| compound | symmetry | case | method | result |
|---|---|---|---|---|
| AuBr<sub>4</sub>Tl | C2/m | - | r²SCAN+rVV10 | formation energy -0.67 eV per atom |
| O<sub>9</sub>Sr<sub>3</sub>Ta<sub>2</sub>Ti | P-3m1 | neutral Ti-on-Sr antisite defect (site 2 of 2), 45-atom cell, μ<sub>i</sub> = μ<sub>i</sub>(pure element) | r²SCAN+SOC | formation energy 4.02 eV |
| ordered ZrSe<sub>1.5</sub>Te<sub>0.5</sub> | Cm | nanosheet, 2-layer stack | r²SCAN+D3(BJ) | electron affinity 5.10 eV |
| Hg4S3Te | Pm | - | PET-MAD-S 1.6 (machine-learned potential) | volume 28.3 Å³ per atom |